Ta3In intermetallic in #123, +2.4% uniaxial strain along [001] / HSE12s / average DOS within approximately ±0.2 eV of the Fermi level 0.423 states/eV per atom / Fermi velocity averaged over the Fermi surface 4.808 10⁵ m/s
ZnSc3Ru2 intermetallic in #123 / PBEsol+SOC / average DOS within approximately ±0.2 eV of the Fermi level 0.640 states/eV per atom
PtZn2Ga intermetallic in #194 / DFT-LDA / average DOS within approximately ±0.2 eV of the Fermi level 0.215 states/eV per atom
PdCuGa2 intermetallic in #123 / SCAN+rVV10 / average DOS within approximately ±0.2 eV of the Fermi level 0.207 states/eV per atom / Fermi velocity averaged over the Fermi surface 11.41 10⁵ m/s
ZrPtSe2Te2 in #156 / hybrid DFT (HSE06) / average DOS within approximately ±0.2 eV of the Fermi level 0.106 states/eV per atom
nickel zinc nitride Ni6Zn2N in #225 / DFT-LDA / average DOS within approximately ±0.2 eV of the Fermi level 0.664 states/eV per atom
Ta5Cr intermetallic in #123 / hybrid DFT (HSE06) / average DOS within approximately ±0.2 eV of the Fermi level 0.990 states/eV per atom
DyAu3Ga2 in P6/mmm / LDA+U (remark: doubtful: the cells may be in different spin or electronic states, so their differences needn't come from the stated change) / average DOS within approximately ±0.2 eV of the Fermi level 0.864 states/eV per atom / degree of spin polarisation around EF -43.55 % / largest local spin magnetic moment μ_spin 5.022 μB
LaNi2P2 in I4/mmm, at 5 GPa / DFT (PBEsol) / average DOS within approximately ±0.2 eV of the Fermi level 0.358 states/eV per atom / orientationally averaged unscreened plasma frequency 4.107 eV / in-plane Drude plasma frequency 3.900 eV / unscreened plasma frequency along c 4.493 eV / product of resistivity and electron mean free path, averaged over directions 14.74 10⁻¹⁶ Ω m² / ρλ figure of merit for basal-plane transport 16.36 10⁻¹⁶ Ω m²
Au2AgZn4 intermetallic in #166, on the lattice of Au2CuZn4 / rev-vdW-DF2 / average DOS within approximately ±0.2 eV of the Fermi level 0.261 states/eV per atom
MgZrIrCo in F-43m, +1.5% biaxial strain in the (110) plane / DFT-LDA / average DOS within approximately ±0.2 eV of the Fermi level 0.380 states/eV per atom / Fermi velocity averaged over the Fermi surface 3.274 10⁵ m/s
Pt2Al intermetallic in #225 / r2SCAN-L / average DOS within approximately ±0.2 eV of the Fermi level 0.312 states/eV per atom / Fermi velocity averaged over the Fermi surface 9.598 10⁵ m/s